{"formula": "CaAg2S2", "sg": "I41/amd", "xc": "GGA-PBEsol", "lowest q = 0 optical phonon frequency ν_opt (minus sign if imaginary) [1/cm]": -33.31, "mean electronic dielectric constant ε∞": 7.636, "static refractive index n(0) averaged over directions": 2.763}
{"formula": "rock-salt HgSe", "sg": "Fm-3m", "xc": "MS2", "density of states N(E) averaged over approximately EF ± 0.4 eV [states/eV per atom]": 0.483}
{"formula": "orthorhombic Hf1 Ni2 Ti1 W2", "sg": "#44", "xc": "MS1", "density of states N(E) averaged over approximately EF ± 0.4 eV [states/eV per atom]": 1.127}
{"formula": "rhombohedral Al4 Ga1 N5", "sg": "#160", "xc": "GGA-PBEsol", "hole effective mass (harmonic mean over directions) [mₑ]": 0.683, "VRH shear modulus G [GPa]": 116.3, "Young's modulus (Voigt–Reuss–Hill average) [GPa]": 292.0, "elastic constant C11 [GPa]": 394.8, "elastic constant C12 [GPa]": 120.1}